Formula & System & Method & Remark & Result \\
\hline
the aqueous cleavage of the Si-N bond of Si(OH)3-NHSiH3 (a cluster model of silicon nitride) by water & 3 further explicit waters, in pure water, associative path & ωB97M-V/SMD//B3LYP-D4 & this method missed its lab check & E$_{elec}$(RC) rel. to isolated reactants -41.2 kJ mol⁻¹; electronic energy of the first transition state (Si–O bond formation with 2 hydrogen transfers) with respect to the isolated reactants 35.7 kJ mol⁻¹; ΔE$_{elec}$ of the intermediate (adduct) vs. separated reactants -39.4 kJ mol⁻¹; ΔE(TS2, Si–N cleavage) relative to separated reactants -32.9 kJ mol⁻¹; electronic energy ΔE of the product complex referenced to the free reactants -70.0 kJ mol⁻¹ \\
amorphous Al2O3 with 7.2 OH per nm² & reaction Mo(CO)6 → Mo(CO)5* + CO at a full inhibitor layer of benzenethiol (bound by PhSH + OH* → C6H5S* + H2O; 2.7 per nm²), less one molecule per cell,, 1.11 nm² cell & ωB97M-V//r²SCAN+rVV10 & not checked against measurements; one patch of a glass that a learned potential made; the slab has a lower form & ΔE$_{TS}$ (vs. separated reactants) 0.79 eV; activation barrier relative to the adsorbed state 1.51 eV; reaction energy with the products still adsorbed, referenced to the separated reactants 0.42 eV; net reaction energy with reactants and products at infinite separation 0.44 eV \\